First-principles data

At the PBEsol+DMFT level, Fe substituting for Mn in Ca2MnSbO6 (P21/m) (1 in 4) (remark: not the ground state) shows a largest lasting magnetic moment of any d shell in the paramagnetic regime of 4.698 μB and a maximum instantaneous local moment of a d shell of 4.729 μB.